Computed values

Crystal, Symmetry, System, Method, Remark, Result
bond scission of adsorbed AlHI2 that gives AlI2* and H* on molybdenum (110), -, -, harmonic transition-state theory on rev-vdW-DF2, "this method missed its lab check on barriers; a bond is so stretched that an adsorbate may be little more than its pieces; no saddle, as the path falls straight to the products; a reactant or product has no intact minimum; further bonds break past the saddle", log10 of the forward rate coefficient in s⁻¹ at 200 °C 12.3; log10 of the forward rate coefficient in s⁻¹ at 300 °C 12.4; log10 of the forward rate coefficient in s⁻¹ at 400 °C 12.5
"hydroxylated wurtzite ZnO(0001), with 5.6 bridging OH per nm²", -, "band of the rock of CH3 bonded to Si (the highest in wavenumber of 3 such; 3 modes per cell) at the reacting site after the step O-H* + SiMe3(NMe2) → O-SiMe3* + HNMe2, 1.1 nm² cell", r²SCAN+rVV10, the slab has an unscreened polarization field; the product may have lower forms, relative weight of the specified vibration in the band 74 %
Al2O3, #167, "corundum structure, uniaxial compression along [10-10], all other stress components relaxed", RPBE, not checked against measurements; in r2SCAN an instability sets in before the peak; the crystal gives way abruptly, ideal strength in compression (first peak of true stress vs. strain) 161.4 GPa; nominal compressive strain at the stress maximum 24.5 %
gaseous GeMe3(CH2Ph), -, name: (benzyl)trimethylgermane, r²SCAN-D4//ωB97X-D3(BJ), not checked against measurements, IP_vert 7.97 eV; adiabatic IP 7.53 eV
amorphous Si3N4 with 4.3 NH2 and 4.3 NH per nm², -, "reaction [C2HN3]H* + RuO4 → [C2HN3]ORuO2(OH)* at a full inhibitor layer of 1,2,4-triazole (bound by triazole + NH2* → C2H2N3* + NH3; 3.4 per nm²), less one molecule per cell,, 1.16 nm² cell, gas at 10 Pa", transition-state theory on HSE06-D3(BJ)//r²SCAN+rVV10, not checked against measurements; its edge-sharing tetrahedra may be unusually reactive; one patch of a glass that a learned potential made; the slab has a lower form; with estimated vibrations, "Ea(from adsorbed state, 250 °C) in the Arrhenius rate law 1.00 eV; log10(k/s⁻¹) from the adsorbed state at 250 °C 2.2; log kb (base 10, backward reaction, s⁻¹) at 250 °C -14.5; log10 of the reaction probability at 250 °C -8.3"
alpha-CaF2, -, N incorporated on the F sublattice, HSE06, the carriers may be the host's own; a charge may not be stable; the host's gap may be too narrow, triple donor level (3+/2+) above Ev 1.73 eV; triple donor level (3+/2+) below Ec 7.71 eV
homogeneous gas reaction in which IrCl3 oxidatively adds HCl to afford IrHCl4, -, -, transition-state theory with Eckart tunneling on PW6B95-D3(BJ)//ωB97X-D3(BJ), the same calculation in ωB97M-V missed its lab check on rates; may be far slower at low pressure; strong spin-orbit coupling is left out, "log10 k at 100 °C (high-pressure limit, k in cm³ molecule⁻¹ s⁻¹) -13.5; log10 k at 200 °C (high-pressure limit, k in cm³ molecule⁻¹ s⁻¹) -13.4; log10 k at 300 °C (high-pressure limit, k in cm³ molecule⁻¹ s⁻¹) -13.4; log10 k at 400 °C (high-pressure limit, k in cm³ molecule⁻¹ s⁻¹) -13.3"
reaction 2 [Al(N(CH3)2)3]2(g) + TiCl4(g) → TiAl2(s) + 2 Al(N(CH3)2)Cl2(g) + 10 CH3NCH2(g) + 5 H2(g), -, -, ωB97M(2) with measured sublimation enthalpies and rev-vdW-DF2's formation energy of the solid, the same calculation in ωB97M-V missed its lab check, heat of reaction at 298 K (ΔH) 16.39 eV
amorphous SiO2 surface bearing 4.1 OH groups per nm², -, "reaction [C4H7O2]* + Hf(NMe2)4 → NMe2* + [C4H7O2]Hf(NMe2)3 (Hf(NMe2)4 = tetrakis(dimethylamido)hafnium) at a full inhibitor layer of butanoic acid (bound by nPrCOOH + OH* → C4H7O2* + H2O; 3.4 per nm²), lateral cell area: 1.45 nm²", r²SCAN+rVV10, an unconfirmed saddle; one patch of a glass that a learned potential made; the slab has a lower form, atoms-in-molecules (AIM) charge of the reacting Si atom at the transition state 3.33 e; atoms-in-molecules (AIM) charge of the reacting O atom at the transition state -1.46 e; atoms-in-molecules (AIM) charge of the reacting Hf atom at the transition state 2.49 e; atoms-in-molecules (AIM) charge of the reacting N atom at the transition state -1.22 e
gaseous WCpH, -, name: (cyclopentadienyl)hydridotungsten, ωB97X-D3(BJ), -, shortest W–C bond length (central atom to ligand) 2.131 angstrom; center-to-ligand d_max(W–C) 2.310 angstrom; central atom–ligand distance d(W–H) 1.814 angstrom; ∠Cp–W–H 171 degrees
"(111)-oriented CoSi2 with a bare surface ending in the atomic planes Si, Co, Si", -, "surface Co atom (bonded to 7 Si, and to Si of the adsorbate; 0.5 Å below the adsorbate-free surface's top heavy atom) beside reacted SiH2I2 (split into SiH2 (on Co and Si) and 2 × I (on Co and Si)), adsorbed at an areal density of 0.91/nm²", PBEsol ΔSCF on r²SCAN+rVV10 geometries, "its lab check passed, but had no case like this; its calibration, in a metal, may not carry over; other products may be lower", "Co 2p3/2 binding energy (referenced to the Fermi level, calibrated to one measured line) 778.60 eV"
reaction Rh(Me-amd)* → Rh(CH3NC(CH2)NCH3)* + H* on Si-terminated MnP-type RhSi(011) (axes b < a < c), -, "Me-amd: N,N'-dimethylacetamidinate", harmonic transition-state theory on optB88-vdW//rev-vdW-DF2, the same calculation in rev-vdW-DF2 missed its lab check on barriers, "log10 of the forward rate coefficient in s⁻¹ at 200 °C -1.0; log10 of the forward rate coefficient in s⁻¹ at 300 °C 1.2; log10 of the forward rate coefficient in s⁻¹ at 400 °C 2.8; log10(k_rev/s⁻¹) at 300 °C, per site at unit coverages 3.0"
amorphous Ga-Zn oxide (Ga:Zn = 1:1), -, "O atom (neighbours Ga at 1.84 Å (which has 3 O), Zn at 1.90 Å (4 O), Zn at 1.94 Å (4 O); 5.69 Å from the defect) at an O vacancy holding one H (charge 0; as H on metal; the missing O was bonded to 1 Ga and 3 Zn; nearest metals Zn at 1.7 Å, Zn at 2.0 Å, Ga at 2.2 Å, Zn at 2.3 Å and Ga at 3.3 Å)", HSE06 on r²SCAN geometries, not checked against measurements; a learned potential made the glass; this form is never the stable one in HSE06, one-third of the trace of the ¹⁷O hyperfine tensor -49.7 MHz; principal ¹⁷O hyperfine coupling constant of smallest magnitude -38.1 MHz; oxygen-17 principal hyperfine parameter A of intermediate magnitude -38.7 MHz; principal ¹⁷O HFCC (largest in magnitude) -72.5 MHz
HfZrO4, P21, "interstitial B, an ordered alloy", r2SCAN, -, "Q_Bader(B), q = +3 2.40 e; Q_Bader(B), q = +1 1.40 e; Q_Bader(B), q = -1 0.36 e"
"P-doped SiGe (F-43m, 7.3×10²⁰ cm⁻³, 3.12% of Si sites substituted)", -, "ordered alloy phase, periodic dopants in the neutral charge state, undoped r2SCAN lattice vectors, spin-orbit effects omitted", TASK on r²SCAN geometries, not checked against measurements, doping-induced valence band edge shift (aligned at the host cores) -0.059 eV; VBM spectral weight 99 %; P-projected weight of the valence-band edge 1.4 %; dopant-induced CB edge shift (host-core reference) -0.082 eV; spectral weight PKm(k) of the conduction band edge state 95 %; P character of the CBM 5.6 %
reaction Ru(MeCp)2(g) → Ru(s) + 17/2 C(s) + 7/2 CH4(g), -, -, rev-vdW-DF2, "this method missed its lab check, putting depositions too far uphill", electronic reaction energy ΔEr -4.50 eV; Gibbs free energy of reaction at 200 °C and 1 bar partial pressure of each gas -6.02 eV; Gibbs free energy of reaction at 300 °C and 1 bar partial pressure of each gas -6.30 eV; Gibbs free energy of reaction at 400 °C and 1 bar partial pressure of each gas -6.57 eV
amorphous In-Ga-Zn-O (In:Ga:Zn = 1:2:1), -, "O atom (neighbours Zn at 1.97 Å (which has 4 O), Zn at 2.00 Å (4 O), In at 2.14 Å (4 O), In at 2.21 Å (6 O); 3.53 Å from the defect) at an O vacancy holding one H (charge 0; as H on metal; the missing O was bonded to 2 In, 1 Ga and 1 Zn; nearest metals In at 1.7 Å, Zn at 1.9 Å, Ga at 2.5 Å, In at 2.7 Å and Zn at 3.9 Å)", HSE06 on r²SCAN geometries, not checked against measurements; a learned potential made the glass; this form is never the stable one in HSE06, one-third of the trace of the ¹⁷O hyperfine tensor -30.3 MHz; principal ¹⁷O hyperfine coupling constant of smallest magnitude -24.7 MHz; oxygen-17 principal hyperfine parameter A of intermediate magnitude -24.9 MHz; principal ¹⁷O HFCC (largest in magnitude) -41.4 MHz
clean TiN(100), -, "etch step *Ti + *NH2 + HF(g) → *Ti-F + NH3(g) (HF turning NH2 into NH3; once the site has reacted with 2 HF), lateral cell area of 1.16 nm²", RPBE//r²SCAN+rVV10, not checked against measurements; a barrierless path may exist; a higher saddle may lie on the way; its electronic state is in doubt; the saddle covers only a later part of the step, activation energy referenced to the starting configuration of the path 0.46 eV; ETS relative to the separated reactants -1.21 eV; overall barrier including desorption (largest rise from any state to a later one) 1.04 eV
antipolar Pbca phase of Hf0.5Zr0.5O2 with 3.12% Ce substitution on the cation sublattice, -, "0 GPa, Zr16Hf15CeO64 quasirandom supercell, single configuration", PBEsol, not checked against measurements, energy relative to the polar orthorhombic Pca2_1 phase -12.3 meV per formula unit
short-circuited Mo(110)/Pca2_1-Hf0.5Zr0.5O2(001)/Mo(110) heterostructure, -, "8 cation planes thick, ordered alloy, bcc Mo strained to fit the film, abrupt single-domain model, polarization counted from cubic fluorite, with Nb in place of all the outermost cations and 1/2 O added for each outermost cation at its top interface, polarized toward the top interface, planes counted from the interface that the polarization points away from", r²SCAN+rVV10, not checked against measurements, out-of-plane polar off-centering of cations relative to anions in cation plane 8 0.43 angstrom
isolated Mg atom on unsupported graphene with a 21.8° tilt GB made up of five- and seven-membered rings, -, -, RPBE on r²SCAN+rVV10 geometries, not checked against measurements; assumes that the spin changes freely, "ΔE‡ for passage through the sheet, relative to the landing site 5.85 eV"
Lu-doped wurtzite GaN with Lu on 8.33% of cation sites, -, "(0001) epitaxial film, -1% biaxial strain, alloy modeled by one Ga44Lu4N48 SQS", LDA, not checked against measurements, thickness-mode electromechanical coupling coefficient kt² 2.0 %
"CaTiO3 (perovskite, 8 f.u.) with Al-for-Ti substitution (×2) and O vacancy (×1)", -, "most stable configuration found, fully relaxed, P1 symmetry, pseudocubic a ≤ b ≤ c", LDA, "not checked against measurements; the cell is polar, so this may be a frozen ferroelectric's response; includes local shifts around the defects", ionic polarization P_ion (nominal charges) 2.7 μC/cm²
"Si2Cl6–NiSi(010) adsorption system (nickel/silicon surface termination, Miller indices in the b < a < c setting)", -, -, rev-vdW-DF2, this method missed its lab check, binding energy to the surface (negative if bound) -0.54 eV; formation energy w.r.t. HCl(g) + SiH4(g) + H2(g) -5.29 eV